(331) Cu7Al surface (Fm-3m)
functional: r2SCAN
E_surf: 1.77 J/m^2

YZrPd6 (P63/mmc), (0001) surface
functional: r2SCAN
E_surf: 1.65 J/m^2

Zn(NO2)F3 (P63/m), (10-10) surface
functional: r2SCAN+rVV10
E_surf: 0.28 J/m^2

Tm5Mg2S8 (I4/mmm), (001) surface
functional: r2SCAN
E_surf: 0.66 J/m^2